Calculated properties

At the DFT-r2SCAN level, SnSi3O8 (space group P3m1) shows a calculated band gap of 3.82 eV.